Calculated properties

[rev-vdW-DF2//r2SCAN+rVV10] hydroxylated α-cristobalite SiO2(101) with 4.9 single silanols per nm², reaction O-SiMe3* + O3 → O-SiMe2(CH2-OOOH)* (oxidant's insertion; following O-H* + SiMe3(NMe2) → O-SiMe3* + HNMe2; the grafted Si is bonded to one O of the surface), 1.63 nm² supercell (remark: not checked against measurements): E_ads before reaction (negative = bound) = -0.28 eV, energy change on going from the separated reactants to the product = -1.77 eV, E_rxn at the most stable site found (product vs. separated reactants) = -1.91 eV
[HSE06-D3(BJ)//r2SCAN+rVV10] α-Al2O3(0001) slab with a fluorinated surface holding 15.3 F per nm², ligand transfer F* + Si(CH3)4 → CH3* + SiF(CH3)3, which hands CH3 to a top Al atom (originally bonded to 3 O and 3 F), 1.37 nm² supercell (remark: not checked against measurements): E_ads before reaction (negative = bound) = -0.37 eV, energy of the separated products relative to the separated reactants, in the most stable surface configuration found = 1.24 eV